First-principles data

Formula & Symmetry & System & Functional & Remark & Result \\
\hline
TiReFe$_4$ & F$\bar{4}$3m, No. 216 & at the lattice parameters of TiMnFe$_4$ & DFT (r2SCAN) & - & mean density of states in a window of roughly ±0.2 eV centred on E$_F$ 0.597 states/eV per atom; spin polarization near the Fermi level 3.21 %; largest local spin magnetic moment μ$_{spin}$ 2.605 μB \\
cubic BaTiO3 & Pm-3m & -1.6% biaxial strain in the (001) plane & DFT (r2SCAN) & doubtful & hole effective mass (harmonic mean over directions) 1.194 m_e; strain energy E$_s$ 7.865 meV per atom \\
SrAu3Ga & I4mm & - & PBEsol+D3(BJ) & doubtful: it includes the strain energy of another functional's geometry & ΔE$_f$ -0.51 eV/atom \\
Cs$_2$MnF$_4$ (cesium tetrafluoromanganate(II)) & I4/mmm, No. 139 & - & WC & - & net spin moment 0.00 Bohr magnetons per atom \\